Calculated properties

Calculations on the reaction Al-O-H* + LaCp3 → Al-O-La(C5H5)2* + CpH (next cycle's ligand exchange; following O-H* + AlMe3 → O-AlMe2* + CH4 and then O-AlMe2* + H2O → O-AlMe(OH)* + CH4 and then O-AlMe(OH)* + H2O → O-Al(OH)2* + CH4; the grafted Al is bonded to one O and one OH of the surface) on α-cristobalite SiO2(101) with a single-silanol surface concentration of 4.9 × 10¹⁴ cm⁻² (simulation box cross-sectional area: 1.63 nm2) with RPBE//r2SCAN+rVV10 (remark: not checked against measurements; the reference surface relaxed to a lower form; the starting fragment isn't quite the equation's) yield an adsorption energy before reaction (negative if bound) of 0.02 eV, a reaction energy (from the separated reactants to the separated products) of -0.52 eV, a reaction energy (from the separated reactants to the adsorbed products, before desorption) of -0.25 eV and a desorption energy of the gaseous product of -0.27 eV.